DFT results

The etch step (*O)3Si(OH) + HF(g) + NH3(g) → (*O)3SiF + H2O(g) + NH3(g) (HF replacing OH, with NH3 as the proton's relay) on amorphous SiO2 with 1.4 free OH per nm² (at the Si that starts bonded to O at 1.62, O at 1.63, O at 1.65 and O at 1.66 Å, whose 1.62 Å bond breaks, 1.45 nm² cell) was studied in HSE06-D3(BJ)//r2SCAN+rVV10 (remark: one patch of a glass that a learned potential made; one site of one small amorphous model; the surface is metastable, as it has a lower form), where its calculated electronic band gap of the thin slab prior to the step, with surface states included equals 6.89 eV, its highest occupied orbital energy of the initial slab on the absolute vacuum scale equals -8.95 eV, its lowest unoccupied orbital energy of the initial slab on the absolute vacuum scale equals -2.05 eV, its calculated band gap Eg of the thin slab after reaction (surface states included, any gas-phase product removed) equals 6.88 eV, its vacuum-aligned highest occupied level of the product slab, free of gaseous products equals -9.01 eV and its lowest unoccupied eigenvalue of the reacted slab, referenced to the vacuum level, with no gas-phase products present equals -2.13 eV.

Within r2SCAN+rVV10, the reaction N-H* + TiCp(NMe2)3 → N-Ti(C5H5)(NMe2)2* + HNMe2 (first ligand exchange) on β-Si3N4(0001) terminated with 6.0 NH2 and 6.0 NH groups per nm² (computational cell spanning 1.50 nm^2) is found to have a calculated thin-slab band gap with surface states for the starting surface of 3.70 eV and a calculated energy gap of the thin slab including surface states at the reaction's saddle point of 2.14 eV.

Within HSE06-D3(BJ)//r2SCAN+rVV10, a neutral C atom on Si's site in clean Si(001)-2×1, strained by +3.0% in its plane (computational cell spanning 2.51 nm^2) (remark: a bare dimer is flat rather than buckled in some state; its k-points omit Γ, so the gap may be too wide; on this stretched face a flat dimer may be lower) is found to have a calculated gap of the thin slab with its surface states (with C in the third atomic layer (between the dimer rows)) of 0.54 eV, a highest occupied level of the slab (with C in the third atomic layer (between the dimer rows), relative to vacuum) of -5.09 eV, a lowest unoccupied level of the slab (with C in the third atomic layer (between the dimer rows), relative to vacuum) of -4.56 eV, a calculated gap of the thin slab with its surface states (with C in the fourth atomic layer (under a dimer row)) of 0.67 eV, a highest occupied level of the slab (with C in the fourth atomic layer (under a dimer row), relative to vacuum) of -5.32 eV and a lowest unoccupied level of the slab (with C in the fourth atomic layer (under a dimer row), relative to vacuum) of -4.65 eV.

Within HSE06-D3(BJ)//r2SCAN+rVV10, the etch step (*Ge)3GeH + Cl2(g) → (*Ge)2GeHCl + *GeCl (Cl2 breaking the Ge-Ge back bond) on Ge(111):H (1 H per top Ge) (lateral cell size: 1.25 nm²) (remark: its k-points omit Γ, so the gap may be too wide) is found to have a calculated electronic band gap of the thin slab prior to the step, with surface states included of 1.82 eV, a highest occupied orbital energy of the initial slab on the absolute vacuum scale of -4.86 eV and a lowest unoccupied orbital energy of the initial slab on the absolute vacuum scale of -3.04 eV.

Within HSE06-D3(BJ)//r2SCAN+rVV10, the reaction BCl* → B* + Cl* (decomposition of an adsorbed fragment; the group's Cl moves to a surface Ge atom that is two bonds from its site) bridging the two atoms of one dimer (Ge and Ge) on Ge/Si(001)-2×1 with its top layer made of Ge and nothing else adsorbed (computational cell spanning 2.36 nm^2) (remark: its k-points omit Γ, so the gap may be too wide; the reference surface isn't in its lowest form) is found to have a calculated thin-slab band gap with surface states for the starting surface of 1.06 eV, a top of the slab's occupied states referenced to vacuum before the step of -5.26 eV, a position of the initial slab's lowest empty electronic state relative to E_vac of -4.21 eV and a calculated energy gap of the thin slab including surface states at the reaction's saddle point of 1.27 eV.

The etch step H2O2(g) → H2O (near the surface, with no covalent bond to it) + O (on the site's own Si and its neighbour Si), with the surface's Si-Si parted (the first reaction of H2O2 near the Si-Si back bond of (*Si)(*SiH)2SiF) on Si(110), with one H on each top Si atom (1.25 nm² cell) was studied in HSE06-D3(BJ)//r2SCAN+rVV10 (remark: its k-points omit Γ, so the gap may be too wide), where its calculated electronic band gap of the thin slab prior to the step, with surface states included equals 2.51 eV, its highest occupied orbital energy of the initial slab on the absolute vacuum scale equals -5.70 eV, its lowest unoccupied orbital energy of the initial slab on the absolute vacuum scale equals -3.18 eV and its calculated post-reaction thin-slab bandgap (products adsorbed, surface states included) equals 2.48 eV.

The reaction Si2H6(g) → SiH3* + SiH3* (dissociative adsorption; SiH3 goes to the N atom and SiH3 to the Al atom) at two bonded surface atoms (bare Al and bare N) on clean (11-20) AlN (computational cell spanning 1.07 nm^2) was studied in HSE06-D3(BJ)//r2SCAN+rVV10 (remark: its k-points omit Γ, so the gap may be too wide), where its calculated thin-slab band gap with surface states for the starting surface equals 4.75 eV, its top of the slab's occupied states referenced to vacuum before the step equals -6.55 eV, its position of the initial slab's lowest empty electronic state relative to E_vac equals -1.80 eV, its calculated energy gap of the thin slab including surface states at the reaction's saddle point equals 3.77 eV and its calculated electronic gap of the thin slab model with its surface states after reaction and before any product desorbs equals 3.93 eV.

The etch step (*N)(*O)2Si(NH2) + HCl(g) → (*N)(*O)SiCl(NH2) + *OH (HCl breaking the Si-O back bond) on amorphous Si2N2O with 1.7 NH2, 3.4 OH and 3.4 NH per nm² (at the Si that starts bonded to O at 1.63, O at 1.64, N at 1.71 and N at 1.72 Å, whose 1.63 Å bond breaks, 1.18 nm² cell) was studied in HSE06-D3(BJ)//r2SCAN+rVV10 (remark: its edge-sharing tetrahedra may be unusually reactive; one patch of a glass that a learned potential made; one site of one small amorphous model; the surface is metastable, as it has a lower form), where its calculated post-reaction thin-slab bandgap (products adsorbed, surface states included) equals 5.31 eV.

The etch step F2(g) → F (on 1 In and 1 O) + F (on 2 In), with the surface's In-O parted (F2 breaking its F-F bond) on adsorbate-free bixbyite In2O3(111) (lateral cell size: 1.78 nm²) was studied in HSE06-D3(BJ)//r2SCAN+rVV10, where its calculated electronic band gap of the thin slab prior to the step, with surface states included equals 2.35 eV, its highest occupied orbital energy of the initial slab on the absolute vacuum scale equals -7.22 eV, its lowest unoccupied orbital energy of the initial slab on the absolute vacuum scale equals -4.87 eV and its calculated post-reaction thin-slab bandgap (products adsorbed, surface states included) equals 2.37 eV.

The reaction O-H* + O-GaMe2* → (O)2GaMe* + CH4 (later ligand exchange; following O-H* + GaMe3 → O-GaMe2* + CH4; the grafted Ga is bonded to two O of the surface) on hydroxylated m-HfO2(001) with 7.6 bridging OH per nm² (computational cell spanning 1.06 nm^2) was studied in HSE06-D3(BJ)//r2SCAN+rVV10, where its calculated thin-slab band gap with surface states for the starting surface equals 5.11 eV, its top of the slab's occupied states referenced to vacuum before the step equals -7.05 eV and its position of the initial slab's lowest empty electronic state relative to E_vac equals -1.94 eV.